First-principles data

r2SCAN+rVV10 gives RuSiO6 (Cm) (remark: the magnetic order is undecided) a largest atom-resolved magnetic moment of 1.08 μB and a saturation magnetic polarisation J_s of 0.06 T. r²SCAN gives Pt (Fm-3m) an ε_d of occupied Pt states of -3.41 eV. r2SCAN+rVV10 predicts that NbNi3Se5 (Pmn21) has a formation energy of -0.54 eV per atom. r²SCAN predicts that SrCrCoPdP3 (P21/m) has a V/N of 17.3 A^3/atom.